DD-PBE0 on HSE06 geometries gives a lanthanum–vacancy defect pair (LaZr–VO) in ordered Hf0.5Zr0.5O2 [Pc, no. 7] (spin-1/2 center of approximate C1 symmetry in the 0 charge state, on the O site bonded to 1 Hf and 2 Zr (mean bond length 2.11 Å), polar o-phase, Hf and Zr ordered on alternate (001) planes) a spin population summed over all Hf atoms of 0.27 electrons, a spin population summed over all La atoms of 0.20 electrons, a spin population summed over all O atoms of 0.32 electrons and a spin population summed over all Zr atoms of 0.20 electrons.

r2SCAN on HSE06 geometries gives a scandium–lithium defect pair (Sc_Hf–Li_i) in monoclinic hafnium oxide (spin-1/2 center with charge +1 and roughly C1 symmetry) a spin population summed over all Hf atoms of -0.04 electrons, a spin population summed over all Li atoms of 0.00 electrons, a spin population summed over all O atoms of 1.05 electrons and a spin population summed over all Sc atoms of -0.01 electrons.